Simulation summary

[hybrid DFT (HSE06)] tetragonal Cd2OTe (I-42d, #122): theoretical E_gap = 0.47 eV